DFT results

At the RPBE ΔSCF on r2SCAN+rVV10 geometries level, an N atom (in C6H18N3Zr; bonded to 2 C and Zr; accepting an H bond from N; one of 3 alike) of the adsorbed product of the step N-H* + Zr(NMe2)4 → N-Zr(NMe2)3* + HNMe2 on TiN(111), with a full layer of NH in the places of the next N (coverage 1.08 per nm²) (remark: its lab check passed, but had no case like this; an idealized termination; the product may have lower forms; the hole is probably overscreened in this small cell) shows a N 1s BE (vs. E$_F$, one-point calibration to experiment) of 397.98 eV and a binding energy offset of the nitrogen 1s photoemission peak from the substrate's own peak of 0.77 eV.
At the PBEsol ΔSCF on r2SCAN+rVV10 geometries level, a surface N atom (bonded to 2 H, and to C of the adsorbate; donating an H bond to O; 1.7 Å above the adsorbate-free surface's top heavy atom) beside reacted W(CO)6 (turned into C6H2NO6W (with NH2 from the slab, on Hf)) on aminated monoclinic HfO2(001), with 3.8 bridging NH2 and 3.8 bridging OH per nm² (coverage 0.95 per nm²) (remark: its lab check passed, but had no case like this; the surface is metastable, as it has a lower form; other products may be lower) shows a N 1s BE (vs. E$_{vac}$ of the adsorbate-free surface, one-point calibration to experiment) of 404.21 eV.
At the r2SCAN ΔSCF on r2SCAN+rVV10 geometries level, an N atom (bonded to H and 2 C, and to Si of the surface) of intact adsorbed HNMe2 on bare β-Si3N4(10-10) (coverage 0.76 per nm²) (remark: its lab check passed, but had no case like this; a bond of the surface opens) shows a N 1s BE (vs. E$_{vac}$ of the adsorbate-free surface, one-point calibration to experiment) of 408.04 eV, a binding energy offset of the nitrogen 1s photoemission peak from the substrate's own peak of 4.53 eV, an initial-state contribution to the N 1s core-level shift relative to the substrate peak of 3.58 eV and a N 1s XPS shift due to final-state effects, measured from the substrate's own peak of 0.95 eV.
According to r2SCAN ΔSCF on r2SCAN+rVV10 geometries, a surface N atom (bonded to 3 Ta, and to Mo of the adsorbate; 0.1 Å above the adsorbate-free surface's top heavy atom) beside the adsorbed product of the step N-H* + MoO2Cl2 → N-MoO2Cl* + HCl on θ-TaN(0001), with a full layer of NH in the places of the next N (coverage 1.12 per nm²) (remark: its lab check passed, but had no case like this; an idealized termination; the program warned about the relaxation's electronic state; the slab is probably too thin, so it may be 0.4 eV off; the product may have lower forms) has a N 1s BE (vs. E$_F$, one-point calibration to experiment) of 396.54 eV, a binding energy offset of the nitrogen 1s photoemission peak from the substrate's own peak of -1.36 eV, an initial-state contribution to the N 1s core-level shift relative to the substrate peak of -1.34 eV and a N 1s XPS shift due to final-state effects, measured from the substrate's own peak of -0.02 eV.